Computed values

1. Ga2 P4 Sr3 in C2/c, #15, conduction-band electrons: r²SCAN+SOC S (600 K, doping 1e+18 cm⁻³) -659 μV K⁻¹, S (600 K, doping 1e+19 cm⁻³) -462 μV K⁻¹, S (600 K, doping 1e+20 cm⁻³) -276 μV K⁻¹, S (600 K, doping 1e+21 cm⁻³) -122 μV K⁻¹